Compound; Space group; Case; Method; Lowest zone-center optical phonon frequency (negative if imaginary) [cm^-1]
N₂SnZn; #160; using the ZnGeN₂ cell parameters; GGA-PBEsol; 55.40
zinc-blende GaAs; F-43m; -4.5% uniaxial strain along [111], other dimensions held; PET-OMAD-S (machine-learned potential); 268.8
HfO₆Pb₂Ti; #99; -; MACE-MPA-0 (machine-learned potential); -92.91
InAuSb2; P3m1; -; MACE-MPA-0 (machine-learned potential); 12.51
Au2Ag3In3; Pmm2; -; MACE-MPA-0 (machine-learned potential); 22.08
MoS₄W; #187; uniaxial strain ∥ [0001]: +1.5%, transverse dimensions constant; r2SCAN+D3(BJ); 26.09
2H-S₂Ta; -; -; r2SCAN+rVV10; 25.27
BaCdMn₂O₆; #187; -; PET-OMat-S (machine-learned potential); -253.5
AgInSn; #216; -; PET-MAD-S 1.6 (machine-learned potential); 60.43
Mg3Sb2; P-3m1; -; SevenNet-0+D3(BJ) (machine-learned potential); 76.97
WC-type MoP; -; (101̄0) plane strained biaxially by +1%; GGA-PBE; 381.3
Pb₃SnTe₄; #160; -; GGA-PBEsol; 13.69
AlBaGe; #187; (0001) plane strained biaxially by +0.75%; PET-OMAD-S (machine-learned potential); 42.32
GeSi₃; #12; P = 3 GPa; PET-OMat-S (machine-learned potential); 87.33
LaRu₆Sn₄Y; #191; -; MACE-MPA-0 (machine-learned potential); -82.33
GeO₄Sn; #65; shear strain of +1.5% between the [100] and [001] directions; MACE-MPA-0 (machine-learned potential); 123.5